Computed values

[hybrid DFT (HSE06)] Co2Ni2SnU (Imm2): calculated VBM–CBM gap = 0.00 eV